Calculated properties

GdZnPO in R-3m by DFT-r2SCAN → mean spins with what they induce (Gd) 7 μB
C6H14Ge3N2O6 in P21212 by r²SCAN+rVV10 shifted to the HSE06 gap → onset of direct absorption at 1 per μm 5.61 eV, theoretical onset above band gap 0.08 eV, onset of direct absorption at 10 per μm 6.85 eV, direct absorption at 589 nm 0.00 per μm, efficiency of an ideal solar cell 0.5 μm thick by direct absorption 0.0 %
ZnSe in R3m, no. 160 by DFT-r2SCAN → energy of formation -0.85 eV per atom [experiment: ZnSe (zincblende, F-43m): formation enthalpy = -163.2 kJ/mol, or -0.8457 eV/atom (300 K)]
SbPSe3 in Pnma, no. 62 by r²SCAN+rVV10 → theoretical least direct gap 0.68 eV, theoretical band gap with spin-orbit coupling 0.44 eV
Cs2TiTe3 in Cmcm by r²SCAN+rVV10 shifted to the HSE06 gap → theoretical onset above band gap 0.00 eV, onset of direct absorption at 10 per μm 1.21 eV, direct absorption at 589 nm 11 per μm, efficiency of an ideal solar cell 0.5 μm thick by direct absorption 33.0 %
CaIr2P in I41/amd, no. 141 by DFT-r2SCAN → energy of formation -0.88 eV per atom
Pd6Ga2P in P-62m, no. 189 by DFT-r2SCAN → bulk modulus 173 GPa
LaCm3O4Cl4 in Amm2, no. 38 by DFT-r2SCAN → electrons per atom (filled shells, La 5d) 1.2, band centre from the valence band top (filled shells, La 5d) -2.89 eV, electrons per atom (filled shells, La 4f) 0.2, band centre from the valence band top (filled shells, La 4f) -1.90 eV, electrons per atom (filled shells, Cm 6d) 1.2, band centre from the valence band top (filled shells, Cm 6d) -2.89 eV
LaNi2Al in Pmmn by DFT-r2SCAN → elastic constant (C11) 167 GPa, elastic constant (C12) 42.7 GPa, elastic constant (C13) 59.7 GPa, elastic constant (C22) 131 GPa, elastic constant (C23) 64.1 GPa, elastic constant (C33) 121 GPa
Y3Rh2Ge4 in C2/m, no. 12 by DFT-r2SCAN → field gradient Vzz (Rh) 5.16 ×10²¹ V/m², field gradient's asymmetry (Rh) 0.70
Li2PuN2 in P-3m1 by DFT-r2SCAN → net moment 0.80 μB per atom
PaRuAsH in P4/nmm, no. 129, 99Ru Mössbauer spectrum by DFT-r2SCAN → isomer shift against Ru metal (Ru) -0.49 mm/s, quadrupole coupling (Ru) -0.12 mm/s, field gradient Vzz (Ru) -1.53 ×10²¹ V/m², field gradient's asymmetry (Ru) 0.00
C20H12FIO2S in P-1, no. 2 by r²SCAN+rVV10 → electrons per atom (filled shells, S 3p) 2.7, band centre from the valence band top (filled shells, S 3p) -5.56 eV, electrons per atom (filled shells, I 5p) 5.0, band centre from the valence band top (filled shells, I 5p) -1.73 eV, electrons per atom (filled shells, F 2p) 5.2, band centre from the valence band top (filled shells, F 2p) -6.14 eV
ZrMoB2 in Amm2, no. 38 by DFT-r2SCAN → nearest neighbours (B–B) 1.84 Å, nearest neighbours (Mo–B) 2.31 Å, nearest neighbours (Zr–B) 2.48 Å
CsLiCl2 in P4/nmm by r²SCAN + SOC → valence spin splitting 0.00 meV, valence spin splitting coefficient α 0.00 eV Å, conduction spin splitting 0.00 meV, conduction spin splitting coefficient α 0.00 eV Å
Ac2SnAt2 in R-3m, no. 166 by r²SCAN shifted to the HSE06 gap + SOC → theoretical onset above band gap 0.22 eV, onset of direct absorption at 10 per μm 0.83 eV, direct absorption at 589 nm 21 per μm, efficiency of an ideal solar cell 0.5 μm thick by direct absorption 13.2 %